First-principles data

Within HSE06, an O vacancy holding one H (charge 0; as H on metal; the missing O was bonded to 2 In and 1 Zn; nearest metals In at 1.8 Å, Zn at 2.0 Å, In at 2.2 Å, In at 3.5 Å and Ga at 3.5 Å) in amorphous oxide with a metal composition of In:Ga:Zn = 4:2:3 (remark: not checked against measurements; a learned potential made the glass; it may ionize in a larger cell) is found to have an energy relative to the mean of the two neighbouring charge states (positive if this form is never stable) of 1.14 eV.

Within rev-vdW-DF2, Ti(N(CH3)2)4 adsorbed on Al-terminated γ-TiAl(110) is found to have a zero-point energy change on adsorption of 0.13 eV, a net Bader charge on the adsorbate of -0.68 e, a work function change on adsorption (one adsorbate per 1.83 nm²) of -1.00 eV and a highest harmonic wavenumber of the adsorbate of 3032 cm-1.

the NiAl(110) surface carrying 8.7 adsorbed nitrogen atoms per nm², with no adsorbates beforehand (0.92 nm² supercell) was studied in r2SCAN+rVV10 (remark: a rebuilt layer, which a real surface needn't reach; from a provisional projection; r2SCAN+rVV10's magnetism here may be an artefact; this coverage is unstable against its neighbours, or a lower structure was missed), where its mean ICOHP of the intact back bonds to Ni before the modification (lifted surface Al bonded to 3 N of the added atoms) equals -1.62 eV and its mean ICOHP of the intact back bonds to Ni after the modification (lifted surface Al bonded to 3 N of the added atoms) equals -0.72 eV.

Ru7B3 (P63mc) (r2SCAN structure) was studied in r²SCAN, where its ballistic conductance per area (across the (0001) plane) equals 0.557 ×10¹⁵ S/m², its ballistic conductance per area (across the (10-10) plane) equals 0.454 ×10¹⁵ S/m², its ballistic conductance per area (across the (11-20) plane) equals 0.456 ×10¹⁵ S/m² and its ballistic conductance per area (across the (10-11) plane) equals 0.545 ×10¹⁵ S/m².